Calculated properties

DFT-PBEsol gives Nb5VIn2 [I4/mmm] a vL (polycrystal) of 5.183 km s⁻¹, a S-wave velocity of the polycrystalline material of 2.615 km s⁻¹ and a ΘD (elastic) of 334.2 K.
DFT-PBEsol predicts that Mg2BeHgZn2Te3S3 [P1] has a vL (polycrystal) of 4.115 km s⁻¹, a S-wave velocity of the polycrystalline material of 2.090 km s⁻¹ and a ΘD (elastic) of 240.3 K.
PET-OMat-S (machine-learned potential) predicts that CaAlLaGa [F-43m] has a vL (polycrystal) of 4.167 km s⁻¹, a S-wave velocity of the polycrystalline material of 2.396 km s⁻¹ and a ΘD (elastic) of 266.3 K.
DFT-PBEsol predicts that Ca4IrRhAg2N2 [I4/mmm] has a vL (polycrystal) of 4.837 km s⁻¹, a S-wave velocity of the polycrystalline material of 2.692 km s⁻¹ and a ΘD (elastic) of 336.2 K.
DFT-PBEsol gives ScTaB4 [Immm] a vL (polycrystal) of 8.693 km s⁻¹, a S-wave velocity of the polycrystalline material of 5.670 km s⁻¹ and a ΘD (elastic) of 882.8 K.
DFT-PBEsol gives ordered W0.5Mo1.5Ta [Cmm2] a vL (polycrystal) of 5.274 km s⁻¹, a S-wave velocity of the polycrystalline material of 2.688 km s⁻¹ and a ΘD (elastic) of 355.1 K.
PET-OMat-S (machine-learned potential) gives TiIr6Rh [Fm-3m] a vL (polycrystal) of 5.327 km s⁻¹, a S-wave velocity of the polycrystalline material of 3.049 km s⁻¹ and a ΘD (elastic) of 413.7 K.
PET-OMat-S (machine-learned potential) predicts that half-Heusler ZrPtPb has a vL (polycrystal) of 4.034 km s⁻¹, a S-wave velocity of the polycrystalline material of 2.174 km s⁻¹ and a ΘD (elastic) of 254.5 K.
DFT-PBEsol gives Ag2Cu4AsPS8 [Pm] a vL (polycrystal) of 5.019 km s⁻¹, a S-wave velocity of the polycrystalline material of 2.455 km s⁻¹ and a ΘD (elastic) of 310.9 K.
DFT-PBEsol predicts that ordered SrGa1.5Al0.5 [Cm] has a vL (polycrystal) of 4.428 km s⁻¹, a S-wave velocity of the polycrystalline material of 2.726 km s⁻¹ and a ΘD (elastic) of 314.7 K.
DFT-PBEsol predicts that HfNbVN3 [Cm] has a vL (polycrystal) of 7.472 km s⁻¹, a S-wave velocity of the polycrystalline material of 4.344 km s⁻¹ and a ΘD (elastic) of 659.5 K.
DFT-PBEsol gives InGa2Al3As4Sb2 [Cm] a vL (polycrystal) of 4.674 km s⁻¹, a S-wave velocity of the polycrystalline material of 2.615 km s⁻¹ and a ΘD (elastic) of 294.2 K.
DFT-PBEsol gives AgNi5 [Pmmm] a vL (polycrystal) of 5.551 km s⁻¹, a S-wave velocity of the polycrystalline material of 2.834 km s⁻¹ and a ΘD (elastic) of 419.1 K.
PET-OMAD-S (machine-learned potential) predicts that luzonite-type In0.25Ga0.75N has a vL (polycrystal) of 6.564 km s⁻¹, a S-wave velocity of the polycrystalline material of 3.593 km s⁻¹ and a ΘD (elastic) of 516.1 K.
DFT-PBEsol gives ordered MgTe0.75S0.25 [Cm] a vL (polycrystal) of 3.952 km s⁻¹, a S-wave velocity of the polycrystalline material of 1.853 km s⁻¹ and a ΘD (elastic) of 199.3 K.
MACE-MPA-0 (machine-learned potential) predicts that LiScAgAl [F-43m] has a vL (polycrystal) of 5.195 km s⁻¹, a S-wave velocity of the polycrystalline material of 2.925 km s⁻¹ and a ΘD (elastic) of 375.4 K.
PET-OMat-S (machine-learned potential) gives MgZrRuRh [F-43m] a vL (polycrystal) of 5.332 km s⁻¹, a S-wave velocity of the polycrystalline material of 2.787 km s⁻¹ and a ΘD (elastic) of 365.8 K.
DFT-PBEsol predicts that Ti2N (dititanium nitride) [Cmcm] has a vL (polycrystal) of 7.934 km s⁻¹, a S-wave velocity of the polycrystalline material of 4.625 km s⁻¹ and a ΘD (elastic) of 669.2 K.
DFT-PBEsol gives Cr3Si-type Ta3Pt a vL (polycrystal) of 4.593 km s⁻¹, a S-wave velocity of the polycrystalline material of 2.401 km s⁻¹ and a ΘD (elastic) of 311.4 K.
DFT-PBEsol gives ordered GaAs0.5P0.5 [Cm] a vL (polycrystal) of 5.405 km s⁻¹, a S-wave velocity of the polycrystalline material of 3.142 km s⁻¹ and a ΘD (elastic) of 374.3 K.
SevenNet-l3i5 (machine-learned potential) predicts that TiMo2 [Fd-3m] has a vL (polycrystal) of 5.735 km s⁻¹, a S-wave velocity of the polycrystalline material of 2.269 km s⁻¹ and a ΘD (elastic) of 297.8 K.
DFT-PBEsol predicts that LaPdGa [Imm2] has a vL (polycrystal) of 3.763 km s⁻¹, a S-wave velocity of the polycrystalline material of 1.699 km s⁻¹ and a ΘD (elastic) of 206.3 K.
DFT-PBEsol gives Nb6RuIr [Pm-3] a vL (polycrystal) of 5.883 km s⁻¹, a S-wave velocity of the polycrystalline material of 3.071 km s⁻¹ and a ΘD (elastic) of 400.7 K.
MACE-MPA-0+D3(BJ) (machine-learned potential) predicts that Ca3SiO5 (C3S) [P-43m] has a vL (polycrystal) of 7.433 km s⁻¹, a S-wave velocity of the polycrystalline material of 3.833 km s⁻¹ and a ΘD (elastic) of 534.5 K.
DFT-r2SCAN predicts that LaSc3 [Cmmm] has a vL (polycrystal) of 4.257 km s⁻¹, a S-wave velocity of the polycrystalline material of 2.465 km s⁻¹ and a ΘD (elastic) of 270.9 K.
DFT-PBEsol predicts that TaMoSi [Ima2] has a vL (polycrystal) of 5.961 km s⁻¹, a S-wave velocity of the polycrystalline material of 3.259 km s⁻¹ and a ΘD (elastic) of 438.3 K.
DFT-PBEsol predicts that TiRuGa [Imma] has a vL (polycrystal) of 5.818 km s⁻¹, a S-wave velocity of the polycrystalline material of 2.950 km s⁻¹ and a ΘD (elastic) of 400.4 K.
SevenNet-l3i5 (machine-learned potential) gives Mg3GaN [Pm-3m] a vL (polycrystal) of 6.710 km s⁻¹, a S-wave velocity of the polycrystalline material of 3.711 km s⁻¹ and a ΘD (elastic) of 492.1 K.
DFT-PBEsol gives Zr4Mo [C2/m] a vL (polycrystal) of 4.440 km s⁻¹, a S-wave velocity of the polycrystalline material of 1.951 km s⁻¹ and a ΘD (elastic) of 239.6 K.
DFT-PBEsol predicts that Ba2SrNiO4 [C2/c] has a vL (polycrystal) of 4.756 km s⁻¹, a S-wave velocity of the polycrystalline material of 2.551 km s⁻¹ and a ΘD (elastic) of 330.4 K.
PET-OMAD-S (machine-learned potential) gives Ba2Ge [Fm-3m] a vL (polycrystal) of 2.936 km s⁻¹, a S-wave velocity of the polycrystalline material of 1.709 km s⁻¹ and a ΘD (elastic) of 163.3 K.
DFT-PBEsol gives Nb3MoCo2 [Fmm2] a vL (polycrystal) of 6.052 km s⁻¹, a S-wave velocity of the polycrystalline material of 2.959 km s⁻¹ and a ΘD (elastic) of 404.1 K.